Crystal	Symmetry	Case	Method	Remark	Result
gamma-Y2Si2O7	-	In(Si) defect, 1 in 8	r2SCAN+D3(BJ)	doubtful: it includes the strain energy of another functional's geometry	substitution energy 7.9 eV
tetragonal Au8 Sn1(110)	No. 139	12.5 Å film	PBEsol+D3(BJ)-ATM	-	D(E) averaged from about 0.2 eV below to about 0.2 eV above EF 0.331 states/eV per atom
tetragonal Mo2 Nb1 Ta1(110)	No. 123	4.5 Å film	optB88-vdW	-	E_vac − EF 4.7 eV
tetragonal Ag1 F1 Pb1 Se1	No. 129	-	r2SCAN	-	a-axis lattice constant 4.127 Å; lattice parameter c 9.528 Å
tetragonal Bi1 Sc3 Te2(110)	No. 139	11.7 Å film	PBEsol	-	D(E) averaged from about 0.2 eV below to about 0.2 eV above EF 0.638 states/eV per atom
Ir2 Mn1 Te6	-	(010)-oriented film, about 8 Å thick (on the ordered crystal's own axes), with Rh for the outermost Ir	r2SCAN	-	D(E) averaged from about 0.2 eV below to about 0.2 eV above EF 0.505 states/eV per atom; degree of spin polarisation around EF 8.27 %; maximum local spin moment 3.682 μB
tetragonal Al5 Ba1 Sc4(110)	No. 123	9.8 Å film	HSE03	-	E_vac − EF 3.0 eV
cubic Bi1 Cu1 Zn1	No. 216	V(Cu)^{0} defect, 24-atom cell	HSE12s	-	D(E) averaged from about 0.4 eV below to about 0.4 eV above EF 0.281 states/eV per atom